We ran r²SCAN on HSE06 geometries on the point defect Rhᵢ in 4H-SiC (4H polytype, charge 0, spin 1/2, about C1 symmetry, nucleus: Si with 4 C at 1.78 to 1.89 Å, 5.3 Å from the atom with the most spin) (remark: the isotropic part lacks core polarization) and found that its ²⁹Si isotropic hyperfine coupling constant is -19.9 MHz and its b(²⁹Si) (A∥ = a + 2b) is -2.60 MHz.
When Au on Si's site next to S on Si's site in diamond cubic Si (Fd-3m) (charge 0, spin 1/2, about Cs symmetry, nucleus: Si with 4 Si at 2.35 to 2.36 Å, 5.86 Å from the atom with the most spin, mean of 2 alike) is calculated with r²SCAN on HSE06 geometries (remark: the isotropic part lacks core polarization), the ²⁹Si isotropic hyperfine coupling constant is -11.6 MHz and the b(²⁹Si) (A∥ = a + 2b) is -2.02 MHz.